DFT results

Q: What does PBEsol give for intermetallic HfCuAl2 in P4/mmm?
A: The elastic constant C13 is 80.60 GPa, the elastic constant C33 is 205.1 GPa, the elastic constant C44 is 97.93 GPa, the ħω_p (directional average) is 5.053 eV, the Drude plasma frequency for light polarized in the basal plane is 4.838 eV and the c-axis Drude plasma frequency is 5.456 eV.